As3 Fe2 Ti4 in Amm2, #38, (010)-oriented surface, 22.1 Å film by PBEsol -> DOS near EF (about ±0.2 eV) 0.827 states/eV per atom, spin polarisation of the electronic states near the Fermi level -20.39 %, highest spin magnetic moment among all atomic sites 2.342 μB
Ag1 Au1 K2 Te2 in P-6m2, #187, (11-20)-oriented surface, 9.4 Å film by r2SCAN -> γ_surf 0.3 J m-2
As1 Ca2 Cs2 Sb1 in P4mm, #99 by PBEsol -> compression modulus 20 GPa
Hg4 O8 S1 Te1 in P2, #3, free-standing 2D crystal, 2 layers by LDA -> theoretical lowest direct bandgap 1.637 eV